Calculated properties

We ran r2SCAN+rVV10 with HSE06 band edges on a P-3m1 ZrS2(0001)/P63mc ZnS(10-10) [4H polytype] junction and found that its ΔEv (film relative to the substrate) is -0.557 eV and its ΔEc (film relative to the substrate) is -2.33 eV. When a Pmn21 Ag3AsS4(010)/I-42d CuInS2(101) junction is calculated with r2SCAN+rVV10 with HSE06 band edges, the ΔEv (film relative to the substrate) is -0.159 eV and the ΔEc (film relative to the substrate) is 0.241 eV. We ran r2SCAN+rVV10 with HSE06 band edges on a Pnma Ca2Sn(100)/P4/nmm BaHCl(001) junction and found that its ΔEv (film relative to the substrate) is 4.22 eV and its ΔEc (film relative to the substrate) is 0.161 eV. When a F-43m BP(110)/C2/c Lu2SiO5(20-1) junction is calculated with r2SCAN+rVV10 with HSE06 band edges, the ΔEv (film relative to the substrate) is 2.97 eV and the ΔEc (film relative to the substrate) is -1.59 eV. We ran r2SCAN+rVV10 with HSE06 band edges on a R-3m Sr2NBr(10-14)/Pm-3m SrTiO3(110) junction and found that its ΔEv (film relative to the substrate) is 2.67 eV and its ΔEc (film relative to the substrate) is 2.21 eV. We ran r2SCAN+rVV10 with HSE06 band edges on Fddd Sc2Te3(001) on F-43m GaAs(110) and found that its ΔEv (film relative to the substrate) is 0.414 eV and its ΔEc (film relative to the substrate) is -0.564 eV. We ran r2SCAN+rVV10 with HSE06 band edges on Pnma ThSe2(001) on Pnnm In4Te3(100) and found that its ΔEv (film relative to the substrate) is -0.549 eV and its ΔEc (film relative to the substrate) is 0.0357 eV. When a Pm-3m ScF3(110)/I-42d CuGaSe2(110) junction is calculated with r2SCAN+rVV10 with HSE06 band edges, the ΔEv (film relative to the substrate) is -5.79 eV and the ΔEc (film relative to the substrate) is 1.64 eV. When a P42/nmc HfO2(001)/P4/nmm PrSF(001) junction is calculated with r2SCAN+rVV10 with HSE06 band edges (remark: 4f levels left out), the ΔEv (film relative to the substrate) is -2.15 eV and the ΔEc (film relative to the substrate) is 2.08 eV. We ran r2SCAN+rVV10 with HSE06 band edges on a P42/ncm AuBr(001)/F-43m InP(100) junction and found that its ΔEv (film relative to the substrate) is 0.339 eV and its ΔEc (film relative to the substrate) is 1.46 eV. When a P42/mcm AgTaF6(110)/Fd-3m Si(110) junction is calculated with r2SCAN+rVV10 with HSE06 band edges, the ΔEv (film relative to the substrate) is -2.61 eV and the ΔEc (film relative to the substrate) is 1.47 eV. We ran r2SCAN+rVV10 with HSE06 band edges on Fm-3m Rb2Se(111) on Fm-3m CaF2(111) and found that its ΔEv (film relative to the substrate) is 5.55 eV and its ΔEc (film relative to the substrate) is -1.31 eV.